First-principles data

crystal; space group; system; method; substitution energy E_sub [eV]
Sc2Rh5B2Si; P4/mbm; Si-site Ge (Ge_Si), 1/4 substitution; DFT-PBEsol; 0.5